* CeSiO4 (space group I41/amd), electrons: HSE06 + SOC (remark: The electrons are so heavy that they may hop rather than move in bands, which the calculation assumes) S (600 K, doping 1e+18 cm⁻³) -892 μV K⁻¹, S (600 K, doping 1e+19 cm⁻³) -694 μV K⁻¹, S (600 K, doping 1e+20 cm⁻³) -495 μV K⁻¹, S (600 K, doping 1e+21 cm⁻³) -296 μV K⁻¹
* orthorhombic AlY3C3 (space group Pmma, orthorhombic), electrons in the conduction band: HSE06 + SOC S (600 K, doping 1e+21 cm⁻³) 1 μV K⁻¹
* monoclinic ScNaSi2O6 (space group C2/c, monoclinic), electrons in the conduction band: HSE06 + SOC (remark: The electrons are so heavy that they may hop rather than move in bands, which the calculation assumes) S (600 K, doping 1e+18 cm⁻³) -818 μV K⁻¹, S (600 K, doping 1e+19 cm⁻³) -620 μV K⁻¹, S (600 K, doping 1e+20 cm⁻³) -422 μV K⁻¹, S (600 K, doping 1e+21 cm⁻³) -224 μV K⁻¹
* tetragonal ordered Ba0.2Sr0.8Te (space group I4/mmm, tetragonal), hole transport: HSE06 + SOC S (600 K, doping 1e+18 cm⁻³) 552 μV K⁻¹, S (600 K, doping 1e+19 cm⁻³) 356 μV K⁻¹, S (600 K, doping 1e+20 cm⁻³) 172 μV K⁻¹, S (600 K, doping 1e+21 cm⁻³) 54 μV K⁻¹